First-principles data

Crystal  System  Theory  Remark  Result
O/Rh(100) with 0.9 O atoms nm⁻² adsorbed on the originally clean surface  reaction H2O(g) → O(surface) + H2(g), 1.15 nm² cell  RPBE//r2SCAN+rVV10  r2SCAN+rVV10 missed its lab check  mean reaction energy between zero coverage and this coverage 0.67 eV
initially clean NiSi(010) (Pnma setting, b the shortest axis) after adsorption of 10.6 Br/nm²  reaction Br(g) → Br(surface), 1.13 nm² cell  rev-vdW-DF2//r2SCAN+rVV10  not checked against measurements; a rebuilt layer, which a real surface needn't reach; the starting surface has a lower form  mean reaction energy between zero coverage and this coverage -2.70 eV
initially bare cubic TaN(100), after adsorbing 5.2 Cl per nm²  reaction HCl(g) → Cl(surface) + 1/2 H2(g), 0.77 nm² cell  r2SCAN+rVV10  not checked against measurements; r2SCAN+rVV10's magnetism here may be an artefact; the starting surface has a lower form  mean reaction energy between zero coverage and this coverage -2.05 eV
initially bare CoSi2(111), ending in a Si-Co-Si trilayer, after adsorbing 3.6 H per nm²  reaction 1/2 H2(g) → H(surface), 1.10 nm² cell  RPBE//r2SCAN+rVV10  not checked against measurements  mean reaction energy between zero coverage and this coverage -0.40 eV; coverage-averaged reaction energy, 0.9 nm⁻² → this coverage -0.40 eV